Computed values

PBEsol predicts that Si: the Si(001) surface with 3 Si added, structure 636298 has a ΔE vs. initial structure of -1.11 eV.

PBEsol gives TiN: the TiN(001) surface with 1 C, 1 O and 2 H added, and 1 Ti removed, structure 82377a a ΔE vs. initial structure of 0.27 eV.

PBEsol predicts that Al2O3: α-Al2O3 with 1 O and 4 H added, in charge state +2, structure 6249ec has a ΔE vs. initial structure of -0.45 eV.

PBEsol predicts that ZrO2: monoclinic ZrO2 with 3 C and 1 H added, and 2 O removed, in charge state +1, structure 576e4f has a ΔE vs. initial structure of 0.01 eV.

r²SCAN predicts that HfO2: monoclinic HfO2 with 2 N and 1 O added, structure efdc2d has a ΔE vs. initial structure of -3.82 eV.

PBEsol predicts that SiC: 4H-SiC with 3 C and 1 O added, and 2 Si removed, structure 8b4dd2 has a ΔE vs. initial structure of -5.60 eV.

PBEsol predicts that Ge: germanium with 2 C and 1 P added, and 4 Ge removed, in charge state +1, structure 8211f6 has a ΔE vs. initial structure of 0.53 eV.

PBEsol predicts that GaSb: GaSb with 2 Si added, and 1 Ga and 2 Sb removed, in charge state −2, structure 8c1900 has a ΔE vs. initial structure of -0.73 eV.

PBEsol gives InSe: monolayer InSe with 3 S added and 1 Se removed, structure 7a15b4 a ΔE vs. initial structure of -1.82 eV.

PBEsol gives Cu: the Cu(111) surface with 2 C and 2 O added, and 1 Cu removed, structure f94cdf a ΔE vs. initial structure of -0.16 eV.

PBEsol gives MgO: MgO with 2 B and 1 H added, and 3 Mg removed, in charge state −2, structure 88d108 a ΔE vs. initial structure of 0.10 eV.

r²SCAN gives CdTe: CdTe with 1 As and 3 Se added, and 3 Te removed, in charge state +1, structure 067af1 a ΔE vs. initial structure of -0.07 eV.

r²SCAN predicts that In2O3: In2O3 with 1 N, 2 O and 1 H added, structure 29b7a3 has a ΔE vs. initial structure of -0.98 eV.

PBEsol predicts that GaAs: GaAs with 1 As, 1 Zn and 1 H added, and 2 Ga removed, in charge state −2, structure 0713ad has a ΔE vs. initial structure of -3.12 eV.